Crystal & Symmetry & Functional & Shear modulus G [GPa] & Elastic modulus (E) [GPa] \\
\hline
holmium titanium germanide HoTiGe & P4/nmm & r²SCAN & 61 & 151 \\
titanium molybdenum nitride Ti$_5$MoN$_6$ & C2/m & r²SCAN & 181 & 454 \\
Y-Fe-Al compound YFeAl & Imma & r²SCAN & 54.1 & 133 \\
cubic perovskite MgAgF$_3$ & Pm$\bar{3}$m & r²SCAN & 44 & 115 \\
lithium cadmium oxide Li$_4$CdO$_3$ & R$\bar{3}$m & r²SCAN & 61 & 153 \\
zirconium titanium hydride ZrTi$_2$H$_4$ & Fd$\bar{3}$m & r²SCAN & 74 & 188 \\
ZnCuP$_4$O$_{12}$ & C2/c & r2SCAN+U & 34 & 88 \\
CuGa3P2Se2 & P-4m2 & r2SCAN+rVV10 & 42 & 108 \\